DFT (r2SCAN) predicts that an antimony substitutional on lead (next to 3 S and 3 Se) in Pb5S2Se2Te (Cm) (on 1 of 15 sublattice sites) has a ΔE_sub of 1.77 eV.
HISS gives a (10-10)-oriented In2PSb surface (P-3m1) (6.9 Å thin film) (remark: doubtful) an average DOS within approximately ±0.2 eV of the Fermi level of 0.268 states/eV per atom.
r2SCAN+SOC gives the (010) surface of LaZn2GaGe (Imm2) (6.4 Å film) (remark: doubtful) an average DOS within approximately ±0.2 eV of the Fermi level of 0.529 states/eV per atom.
SG4 gives a (11-20)-oriented BaCuTeO6 surface (P312) (10.3 Å thin film) an ionization energy of 6.51 eV.
SevenNet-l3i5 (machine-learned potential) predicts that the neutral barium vacancy in Ba2Ag4SnGe3 (P-4m2) (vs. pure elements, 30 atoms/cell) has an energy of formation of 3.14 eV.
HISS predicts that a (11-20)-oriented RbZnP surface (P63/mmc) (10.1 Å thin film) has a calculated min. direct gap of 2.074 eV.
PBEsol+SOC gives Co2Pt (I41/amd) a magnetization M of 1.26 Bohr magnetons per atom.
hybrid DFT (HSE06) gives Sc11Ti2Cu13O26 (P1) (dopants far apart) a calculated E_gap (HOMO-LUMO) of 2.306 eV, a cell spin magnetic moment of 2 μ_B and a largest atomic spin magnetic moment of 0.773 μ_B.
PET-OMat-S (machine-learned potential) gives the (110) surface of EuHg (Pm-3m) (13.4 Å film) an E_surf of 0.48 J m⁻².
r2SCAN+SOC gives a niobium substitutional on tungsten (next to 9 Al and 3 Cu) in W2AgCuAl8 (P312) (on 1 of 6 sublattice sites) a ΔE_sub of -0.56 eV.
PET-OMAD-S (machine-learned potential) predicts that Ru2Rh3Pt2 (C2/m) has a cell volume per atom of 13.8 Å³ per atom.
DFT-PBEsol gives a neutral Ca vacancy in CaRh3GaGe (P-6m2) (36-atom cell) an average DOS within approximately ±0.4 eV of the Fermi level of 0.548 states/eV per atom.